{"formula": "c-BN", "case": "Mn atom occupying a B lattice site (Mn_B), charge 0, spin 2, about D2d symmetry, nucleus: B with 4 N at 1.55 to 1.57 Å, 4.44 Å from the atom with the most spin, mean of 12 alike", "xc": "DD-PBE0 on HSE06 geometries", "remark": "the ground state is unsure", "isotropic ¹¹B hyperfine coupling constant [MHz]": 0.02, "¹¹B anisotropic hyperfine constant b (A∥ = a + 2b) [MHz]": 0.28, "C_Q(¹¹B) [MHz]": -0.09, "Voronoi spin population of the atom [electrons]": 0.000}